First-principles data

| Compound | Symmetry | Theory | Remark | Hill-averaged shear modulus G_H [GPa] | Young's modulus E in the Hill approximation [GPa] | Stiffness matrix element C11 [GPa] | Stiffness matrix element C12 [GPa] | Stiffness matrix element C13 [GPa] | Stiffness matrix element C33 [GPa] |
|---|---|---|---|---|---|---|---|---|---|
| ZrNiSi | P6_3mc, hexagonal | SevenNet-l3i5 (machine-learned potential) | doubtful: it relaxed to a cell whose proportions differ from the given one's by over 8% | 60.29 | 158.6 | 250.8 | 114.9 | 108.1 | 160.2 |